First-principles data

crystal & symmetry & case & functional & remark & surface energy [J/m2] & lab value \\
\hline
PdNiGe₂ & Pmc2₁ & (010) face, 6.0 Å thin film & PET-OMat-S (machine-learned potential) & - & 1.3 & - \\
ZrGeTe₄ & Cmc2₁ & (110) face, 11.5 Å thin film & PBE & - & 0.5 & - \\
YScInN3 & I4mm & (110) surface, 4.7 Å film & r2SCAN & - & 1.0 & - \\
HfZrCO & R3m & (112̄0) face, 4.9 Å thin film & r2SCAN & doubtful: it includes the strain energy of another functional's geometry & 2.8 & - \\
rocksalt nickel monoxide & - & (110) face, 7.3 Å thin film & SevenNet-0 (machine-learned potential) & - & 2.0 & - \\
Mo & Im-3m & (001) surface, 6.3 Å film & PET-MAD-S 1.6 (machine-learned potential) & - & 3.4 & Mo (bcc, Im-3m): mean surface energy = 2.2 J/m² \\
rock-salt HfN & Fm-3m & (001) surface, 18.2 Å film & PBEsol & doubtful: it includes the strain energy of another functional's geometry & 1.7 & - \\
hafnium zirconate & Pc & (010) face, 10.1 Å thin film & MACE-MPA-0+D3(BJ) (machine-learned potential) & - & 1.9 & - \\
Cu3Au-type TiZn₃ & - & (111) face, 4.5 Å thin film & PBEsol & - & 1.4 & - \\
orthorhombic SrCuO₂ & - & (001) face, 4.0 Å thin film & LDA & - & 1.2 & - \\
LaNi₂Ge₂ & I4/mmm & (100) face, 4.2 Å thin film & PBEsol & - & 1.4 & - \\
Hf₅TiC₆ & C2/m & (100) face, 4.8 Å thin film & PBE & doubtful: it includes the strain energy of another functional's geometry & 3.8 & - \\